Calculated properties

Ta4WSe10, Nb substituting for Ta (site 4 of 4) in a sheet, 1 in 8 by rMS-RPBEl => density of states within about 0.4 eV of the Fermi level 0.453 states/eV per atom
F$_5$MnSr (C2/c) by HSE06 (remark: not the ground state) => computed gap between filled and empty levels 3.318 eV, largest spin moment on one atom 3.445 μB
InTe$_4$Y$_5$ (I4/m), (001) surface, thickness t = 9.1 Å by HISS => work function 3.10 eV
SnTi$_3$ (Pm$\bar{3}$m), Sn-site Be, sublattice concentration 1/8 by TM (remark: doubtful: it includes the strain energy of another functional's geometry) => substitution energy 1.73 eV
FeCo4Pt, (10-10) film, about 10 Å thick, with Mn for the outermost Co by PBEsol => density of states within about 0.2 eV of the Fermi level 0.944 states/eV per atom, spin polarisation near the Fermi level -33.98 %, largest spin moment on one atom 3.498 μB
Au$_7$Cu$_2$ (P$\bar{6}$2m), Au-site Zn (12-fold site), sublattice concentration 1/21 by r²SCAN => substitution energy -0.59 eV
Al$_3$AsGa$_5$Sb$_7$ (Pmm2) by r²SCAN => computed widest gap near the Fermi level 0.570 eV, computed gap between filled and empty levels 0.570 eV
FrGaS$_2$ (C2/c) by TASK => computed band gap 4.68 eV
NbSi$_4$Ti (C2/m), (100) surface, thickness t = 20.4 Å by LDA (remark: doubtful: it includes the strain energy of another functional's geometry) => surface energy 1.80 J/m2
aurous iodide (AuI) (C2/m), two-dimensional structure, 2 monolayers by sX-LDA => computed band gap 2.54 eV
Ni2Al5 (C2/c), (001) surface, 16.5 Å film by TASK => work function 4.26 eV
AuP$_5$Sr$_8$ (I$\bar{4}$), P-site As (site 2 of 2), sublattice concentration 1/10 by HSE06 => computed widest gap near the Fermi level 1.626 eV, computed gap between filled and empty levels 1.626 eV
AlAuS$_2$ (C2/c), (001) surface, thickness t = 8.8 Å by rev-vdW-DF2 => electron affinity 4.10 eV
HfPt$_3$Si$_4$Y$_2$ (P$\bar{4}$m2), neutral Y monovacancy, supercell size: 30 atoms, reference: pure elements by MACE-MPA-0 (machine-learned potential) => defect formation energy 3.85 eV
Au$_2$BiY$_2$ (P4/mbm), (100) surface, thickness t = 11.8 Å by r²SCAN (remark: doubtful) => density of states within about 0.2 eV of the Fermi level 0.630 states/eV per atom
Ag$_3$CuSb$_4$ (Cm) by HSE06 => computed band gap 0.00 eV
CuAl2-type iron digermanide by r²SCAN => volume 14.4 Å³/atom
nickel monosilicide (NiSi) (Pmmn), (010) surface, thickness t = 9.8 Å by r²SCAN => computed band gap 0.00 eV; vs experiment: bulk NiSi (Pnma): band gap 0 eV (metallic, no gap)
beryllium dihydride (BeH$_2$) (I$\bar{4}$2d), (110) surface, thickness t = 5.6 Å by r2SCAN+rVV10 => ionization energy 7.77 eV
C$_5$Ta$_3$V$_2$ (C2/m), (100) surface, thickness t = 13.3 Å by PBEsol => work function 4.27 eV
Y2ZnIn, (110) film, about 8 Å thick by r²SCAN => computed band gap 0.00 eV
Ga$_2$STe$_2$ (Imm2), (100) surface, thickness t = 10.3 Å by PBEsol => electron affinity 4.10 eV
O$_6$Ta$_2$V (P$\bar{3}$1m) by PET-OMat-S (machine-learned potential) => lowest optical phonon at the zone centre (negative if imaginary) -25.44 cm⁻¹
CaCuGaLa (F$\bar{4}$3m), (110) surface, thickness t = 10.2 Å by HSE06 (remark: doubtful: it includes the strain energy of another functional's geometry) => surface energy 0.78 J/m2